LAK on r2SCAN geometries predicts that an In atom (bonded to 5 O and 1 H; to 5 O without the defect; 2.13 Å from the defect) at an O vacancy holding one H (charge -1; as H on metal; the missing O was bonded to 3 In and 1 Ga; nearest metals In at 1.8 Å, Ga at 1.9 Å, In at 2.4 Å, In at 2.8 Å and In at 3.4 Å) in a-In–Ga–Zn–O with cation ratio In:Ga:Zn = 10:1:1 (remark: such values missed their lab check, which had only other elements; a learned potential made the glass; it may ionize in a larger cell; metals trap two of the electrons, and in HSE06 such forms are almost never as stable as charge +1) has a ¹¹⁵In nuclear quadrupole coupling constant (C_Q) of -298 MHz.

HSE06 on r2SCAN geometries gives an In atom (bonded to 5 O; 3.17 Å from the defect) at interstitial H (charge -1; as a hydroxyl; nearest metals Zn at 2.5 Å, In at 2.5 Å, Zn at 2.5 Å, In at 2.9 Å and Zn at 3.1 Å) in a-InZnO (In:Zn = 2:1) (remark: such values missed their lab check, which had only other elements; a learned potential made the glass; it may ionize in a larger cell; metals trap two of the electrons, and in HSE06 such forms are almost never as stable as charge +1) a ¹¹⁵In nuclear quadrupole coupling constant (C_Q) of 132 MHz.

HSE06 on r2SCAN geometries predicts that an In atom (bonded to 6 O; 2.71 Å from the defect) at interstitial H (charge -1; as a hydroxyl; nearest metals In at 2.5 Å, In at 2.7 Å, In at 2.7 Å, In at 2.7 Å and In at 2.8 Å) in a-InGaO (In:Ga = 2:1) (remark: such values missed their lab check, which had only other elements; a learned potential made the glass; metals trap two of the electrons, and in HSE06 such forms are almost never as stable as charge +1; includes a lasting rearrangement of the glass) has a ¹¹⁵In nuclear quadrupole coupling constant (C_Q) of -184 MHz.

HSE06 on r2SCAN geometries gives an In atom (bonded to 5 O; 2.75 Å from the defect) at an O vacancy with one H 2.6 Å away (charge -1; as H on metal; the missing O was bonded to 2 In and 2 Zn; the metals nearest to the vacant site are In at 1.6 Å, In at 2.0 Å, Zn at 2.2 Å, Zn at 2.3 Å and Ga at 3.4 Å) in a-InGaZnO4 (low density, 5.24 g/cc) (remark: such values missed their lab check, which had only other elements; a learned potential made the glass; metals trap two of the electrons, and in HSE06 such forms are almost never as stable as charge +1) a ¹¹⁵In nuclear quadrupole coupling constant (C_Q) of 261 MHz.

r2SCAN meta-GGA predicts that an In atom (bonded to 5 O; 4.00 Å from the defect) at interstitial H (charge -1; as H on metal; nearest metals Zn at 1.6 Å, In at 1.9 Å, In at 2.8 Å, Ga at 3.1 Å and In at 3.4 Å) in a-In–Ga–Zn–O with cation ratio In:Ga:Zn = 3:2:1 (remark: such values missed their lab check, which had only other elements; a learned potential made the glass; usually not the lowest form at this charge; includes a lasting rearrangement of the glass; the sign means little, as η is near 1) has a ¹¹⁵In nuclear quadrupole coupling constant (C_Q) of -111 MHz and an asymmetry parameter of the nuclear quadrupole interaction of 0.95.

r2SCAN meta-GGA gives an In atom (neighbours O at 2.01, 2.09, 2.13, 2.14 and 2.32 Å; nearest metal In at 3.13 Å; 2.61 Å from the defect) at interstitial H (charge +1; as a hydroxyl; nearest metals Zn at 2.6 Å, In at 2.6 Å, In at 2.7 Å, In at 2.7 Å and In at 2.8 Å) in a-In–Ga–Zn–O with cation ratio In:Ga:Zn = 5:1:3 (remark: such values missed their lab check, which had only other elements; a learned potential made the glass) a ¹¹⁵In nuclear quadrupole coupling constant (C_Q) of 242 MHz and an asymmetry parameter of the nuclear quadrupole interaction of 0.88.

HSE06 on r2SCAN geometries predicts that an In atom (neighbours O at 2.15, 2.18, 2.20 and 2.21 Å; H at 1.74 Å; nearest metal Zn at 3.00 Å; 1.74 Å from the defect) at an O vacancy holding two H (charge 0; as two H on metals; the missing O was bonded to 4 In; nearest metals In at 2.2 Å, In at 2.3 Å, In at 2.4 Å, In at 2.8 Å and Zn at 3.0 Å) in a-In–Ga–Zn–O with cation ratio In:Ga:Zn = 2:1:3 (remark: such values missed their lab check, which had only other elements; a learned potential made the glass) has a ¹¹⁵In nuclear quadrupole coupling constant (C_Q) of -294 MHz and an asymmetry parameter of the nuclear quadrupole interaction of 0.82.

r2SCAN meta-GGA predicts that an In atom (bonded to 6 O; 2.66 Å from the defect) at an O vacancy with two H 2.2 and 4.7 Å away (charge +2; as one H on metal and a hydroxyl; the missing O was bonded to 2 In, 1 Ga and 1 Zn; the metals nearest to the vacant site are Zn at 2.0 Å, Ga at 2.1 Å, In at 2.5 Å, In at 2.9 Å and Ga at 3.2 Å) in amorphous In-Ga-Zn oxide (In:Ga:Zn = 1:2:1) (remark: such values missed their lab check, which had only other elements; a learned potential made the glass) has a ¹¹⁵In nuclear quadrupole coupling constant (C_Q) of 164 MHz and an asymmetry parameter of the nuclear quadrupole interaction of 0.36.

r2SCAN meta-GGA gives an In atom (bonded to 5 O; 3.66 Å from the defect) at an O vacancy (charge +2; the missing O was bonded to 2 In and 2 Zn; nearest metals Zn at 2.2 Å, In at 2.5 Å, Zn at 2.6 Å, In at 2.7 Å and Zn at 3.6 Å) in a-In–Ga–Zn–O with cation ratio In:Ga:Zn = 3:1:1 (remark: such values missed their lab check, which had only other elements; a learned potential made the glass) a ¹¹⁵In nuclear quadrupole coupling constant (C_Q) of -215 MHz and an asymmetry parameter of the nuclear quadrupole interaction of 0.58.

r2SCAN meta-GGA gives an In atom (bonded to 5 O; to 6 O without the defect; 2.51 Å from the defect) at an O vacancy holding two H (charge +2; as one H on metal and a hydroxyl; the missing O was bonded to 4 In; nearest metals In at 2.2 Å, In at 2.2 Å, In at 2.2 Å, In at 2.7 Å and In at 3.8 Å) in amorphous In-Ga oxide (In:Ga = 3:1) (remark: such values missed their lab check, which had only other elements; a learned potential made the glass) a ¹¹⁵In nuclear quadrupole coupling constant (C_Q) of 302 MHz and an asymmetry parameter of the nuclear quadrupole interaction of 0.33.

r2SCAN with semicore states predicts that an In atom (bonded to 5 O at 2.03 to 2.46 Å) in amorphous In-Ga-Zn oxide (In:Ga:Zn = 2:1:2) (defect-free, quenched sample 6) (remark: such values missed their lab check, which had only other elements; a learned potential made the glass) has a ¹¹⁵In nuclear quadrupole coupling constant (C_Q) of -328 MHz.

r2SCAN meta-GGA gives an In atom (bonded to 5 O; 3.65 Å from the defect) at an O vacancy holding one H (charge -1; as H on metal; the missing O was bonded to 3 Zn; nearest metals Zn at 1.7 Å, Zn at 1.7 Å, Zn at 2.8 Å, Zn at 3.1 Å and In at 3.1 Å) in a-InZnO (In:Zn = 1:2) (remark: such values missed their lab check, which had only other elements; a learned potential made the glass; it may ionize in a larger cell; metals trap two of the electrons, and in HSE06 such forms are almost never as stable as charge +1; includes a lasting rearrangement of the glass; the sign means little, as η is near 1) a ¹¹⁵In nuclear quadrupole coupling constant (C_Q) of -277 MHz and an asymmetry parameter of the nuclear quadrupole interaction of 0.93.

HSE06 on r2SCAN geometries predicts that an In atom (bonded to 5 O; 2.87 Å from the defect) at an O vacancy holding two H (charge +2; as one H on metal and a hydroxyl; the missing O was bonded to 4 In; nearest metals In at 2.1 Å, In at 2.3 Å, In at 2.5 Å, In at 2.6 Å and Ga at 3.3 Å) in amorphous In-Ga-Zn oxide (In:Ga:Zn = 4:1:1) (remark: such values missed their lab check, which had only other elements; a learned potential made the glass) has a ¹¹⁵In nuclear quadrupole coupling constant (C_Q) of -271 MHz.

HSE06 on r2SCAN geometries gives an In atom (bonded to 5 O; 2.61 Å from the defect) at interstitial H (charge +1; as a hydroxyl; nearest metals In at 2.6 Å, In at 2.6 Å, In at 2.6 Å, In at 2.7 Å and In at 2.8 Å) in amorphous In2O3 (a-In2O3) (remark: such values missed their lab check, which had only other elements; a learned potential made the glass) a ¹¹⁵In nuclear quadrupole coupling constant (C_Q) of -155 MHz.

HSE06 on r2SCAN geometries gives an In atom (bonded to 6 O; 2.58 Å from the defect) at an O vacancy (charge +2; the missing O was bonded to 1 In and 2 Ga; nearest metals Ga at 2.3 Å, Ga at 2.4 Å, In at 2.6 Å, Zn at 2.8 Å and Ga at 3.1 Å) in amorphous In-Ga-Zn oxide (In:Ga:Zn = 2:3:1) (remark: such values missed their lab check, which had only other elements; a learned potential made the glass; includes a lasting rearrangement of the glass) a ¹¹⁵In nuclear quadrupole coupling constant (C_Q) of -304 MHz.

r2SCAN meta-GGA predicts that an In atom (bonded to 6 O; 3.06 Å from the defect) at interstitial H (charge -1; as H on metal; nearest metals In at 1.9 Å, In at 2.0 Å, In at 2.9 Å, In at 3.1 Å and In at 3.3 Å) in amorphous In-Zn oxide (In:Zn = 5:1) (remark: such values missed their lab check, which had only other elements; a learned potential made the glass; usually not the lowest form at this charge; includes a lasting rearrangement of the glass) has a ¹¹⁵In nuclear quadrupole coupling constant (C_Q) of 147 MHz and an asymmetry parameter of the nuclear quadrupole interaction of 0.29.

r2SCAN with semicore states predicts that an In atom (bonded to 6 O at 2.10 to 2.48 Å) in a-InGaO (In:Ga = 1:2) (quenched structure 7, no defects) (remark: such values missed their lab check, which had only other elements; a learned potential made the glass) has a ¹¹⁵In nuclear quadrupole coupling constant (C_Q) of 375 MHz.

LAK on r2SCAN geometries gives an In atom (neighbours O at 2.09, 2.19, 2.20 and 2.30 Å; H at 1.76 Å; nearest metal Ga at 3.18 Å; 1.76 Å from the defect) at an O vacancy holding one H (charge -1; as H on metal; the missing O was bonded to 1 In, 1 Ga and 2 Zn; nearest metals Ga at 1.7 Å, Zn at 1.9 Å, Zn at 1.9 Å, In at 2.6 Å and Ga at 3.2 Å) in amorphous In-Ga-Zn oxide (In:Ga:Zn = 4:2:3) (remark: such values missed their lab check, which had only other elements; a learned potential made the glass; metals trap two of the electrons, and in HSE06 such forms are almost never as stable as charge +1) a ¹¹⁵In nuclear quadrupole coupling constant (C_Q) of -315 MHz and an asymmetry parameter of the nuclear quadrupole interaction of 0.26.

LAK on r2SCAN geometries gives an In atom (bonded to 6 O; 3.68 Å from the defect) at an O vacancy holding one H (charge +1; as H on metal; the missing O was bonded to 3 Ga; nearest metals Ga at 1.7 Å, Ga at 2.1 Å, Ga at 2.2 Å, Ga at 3.4 Å and Ga at 3.6 Å) in a-InGaO (In:Ga = 1:5) (remark: such values missed their lab check, which had only other elements; a learned potential made the glass; the structure isn't a minimum in HSE06) a ¹¹⁵In nuclear quadrupole coupling constant (C_Q) of 91 MHz.

HSE06 on r2SCAN geometries predicts that an In atom (bonded to 5 O; 3.40 Å from the defect) at interstitial H (charge +1; as a hydroxyl; nearest metals Zn at 2.3 Å, Ga at 2.5 Å, Ga at 2.6 Å, Zn at 2.7 Å and Ga at 3.1 Å) in a-In–Ga–Zn–O with cation ratio In:Ga:Zn = 1:3:6 (remark: such values missed their lab check, which had only other elements; a learned potential made the glass) has a ¹¹⁵In nuclear quadrupole coupling constant (C_Q) of 168 MHz.

r2SCAN meta-GGA gives an In atom (bonded to 6 O; 3.97 Å from the defect) at interstitial H (charge -1; as H on metal; nearest metals Zn at 1.7 Å, Zn at 1.8 Å, Zn at 2.8 Å, Zn at 3.0 Å and In at 3.0 Å) in a-In–Ga–Zn–O with cation ratio In:Ga:Zn = 1:1:2 (remark: such values missed their lab check, which had only other elements; a learned potential made the glass; usually not the lowest form at this charge) a ¹¹⁵In nuclear quadrupole coupling constant (C_Q) of 253 MHz and an asymmetry parameter of the nuclear quadrupole interaction of 0.32.